DFT results

[rev-vdW-DF2] bare α-Al2O3(0001), ordered monolayer of the thiol C6H6S (R-SH → RS* + H*, R = phenyl, H* on a surface anion) (remark: this kind of calculation missed its lab check): packing density with the lowest energy per molecule (out of 2.56, 3.41 and 5.11) = 2.56 molecules/nm²
[r2SCAN+rVV10 on rev-vdW-DF2 geometries] clean ruthenium (0001) surface, ordered monolayer of the carboxylic acid C11H5F17O2 (R-COOH → RCOO* + ½ H2, R = 1H,1H,2H,2H-perfluorodecyl) (remark: this kind of calculation missed its lab check): packing density with the lowest energy per molecule (out of 2.27, 2.65 and 3.17) = 2.65 molecules/nm²
[BEEF-vdW on rev-vdW-DF2 geometries] bare m-HfO2(-111) surface, ordered monolayer of the carboxylic acid C19H38O2 (R-COOH → RCOO* + H*, R = octadecyl, H* on a surface anion) (remark: this kind of calculation missed its lab check): packing density with the lowest energy per molecule (out of 2.29 and 4.58) = 2.29 molecules/nm²
[rev-vdW-DF2] clean copper (111) surface, ordered monolayer of the phosphonic acid C11H25O3P (R-PO(OH)2 → RPO3H* + ½ H2, R = undecyl) (remark: this kind of calculation missed its lab check): packing density with the lowest energy per molecule (out of 3.64, 4.55 and 5.21) = 4.55 molecules/nm²
[optB88-vdW on rev-vdW-DF2 geometries] bare Co(0001), ordered monolayer of the alkyne C10H18 (R-C≡CH → RCC* + ½ H2, R = octyl) (remark: this kind of calculation missed its lab check): packing density with the lowest energy per molecule (out of 3.81, 4.76 and 5.44) = 4.76 molecules/nm²
[r2SCAN+rVV10 on rev-vdW-DF2 geometries] bare (100)-oriented TiN surface, ordered monolayer of the thiol C11H24S (R-SH → RS* + ½ H2, R = undecyl) (remark: this kind of calculation missed its lab check): packing density with the lowest energy per molecule (out of 3.2, 3.74 and 4.48) = 4.48 molecules/nm²
[r2SCAN+rVV10 on rev-vdW-DF2 geometries] TiO2(101) (anatase, clean surface), ordered monolayer of the phosphonic acid C11H25O4P (R-PO(OH)2 → RPO3H* + H*, R = 11-hydroxyundecyl, H* on a surface anion) (remark: this kind of calculation missed its lab check; at one density or more, protons moved, so the layer isn't quite the equation's product): packing density with the lowest energy per molecule (out of 2.58, 3.45 and 5.17) = 2.58 molecules/nm²
[r2SCAN+rVV10 on rev-vdW-DF2 geometries] bare (111)-oriented Cu2O surface, ordered monolayer of the alcohol C12H26O (R-OH → RO* + H*, R = dodecyl, H* on a surface anion) (remark: this kind of calculation missed its lab check; a non-stoichiometric surface may be more stable; at one density or more, not every molecule is bonded to the surface; at one density or more, protons moved, so the layer isn't quite the equation's product; at one density or more, includes a rearrangement of the surface): packing density with the lowest energy per molecule (out of 3.23 and 4.84) = 3.23 molecules/nm²
[BEEF-vdW on rev-vdW-DF2 geometries] α-quartz SiO2(0001) with 9.7 geminal silanols per nm², ordered monolayer of the aminosilane C10H17NSi (O-H* + R-SiMe2(NMe2) → O-SiMe2R* + HNMe2, R = phenyl) (remark: this kind of calculation missed its lab check; at one density or more, includes a rearrangement of the surface): packing density with the lowest energy per molecule (out of 1.95, 2.44 and 3.25) = 1.95 molecules/nm²
[optB88-vdW on rev-vdW-DF2 geometries] bare W(110), ordered monolayer of the phosphonic acid C4H11O3P (R-PO(OH)2 → RPO3H* + ½ H2, R = butyl) (remark: this kind of calculation missed its lab check): packing density with the lowest energy per molecule (out of 3.54, 4.04 and 4.72) = 4.72 molecules/nm²
[r2SCAN+rVV10 on rev-vdW-DF2 geometries] bare (10-10)-oriented GaN surface, ordered monolayer of the thiol C12H26S (R-SH → RS* + H*, R = dodecyl, H* on a surface anion) (remark: this kind of calculation missed its lab check): packing density with the lowest energy per molecule (out of 2.43, 3.04 and 4.06) = 4.06 molecules/nm²
[BEEF-vdW on rev-vdW-DF2 geometries] H–Si(111) (one H on each surface Si), ordered monolayer of the alkyne C20H38 (Si-H* + R-C≡CH → Si-CH=CHR*, R = octadecyl) (remark: this kind of calculation missed its lab check): packing density with the lowest energy per molecule (out of 3.13, 3.91 and 5.21) = 3.91 molecules/nm²
[rev-vdW-DF2] bare m-ZrO2(-111) surface, ordered monolayer of the thiol C8H18S (R-SH → RS* + H*, R = octyl, H* on a surface anion) (remark: this kind of calculation missed its lab check; at one density or more, protons moved, so the layer isn't quite the equation's product): packing density with the lowest energy per molecule (out of 2.25 and 4.51) = 2.25 molecules/nm²
[r2SCAN+rVV10 on rev-vdW-DF2 geometries] clean molybdenum (110) surface, ordered monolayer of the phosphonic acid C18H39O3P (R-PO(OH)2 → RPO3H* + ½ H2, R = octadecyl) (remark: this kind of calculation missed its lab check): packing density with the lowest energy per molecule (out of 3.58, 4.09 and 4.77) = 4.77 molecules/nm²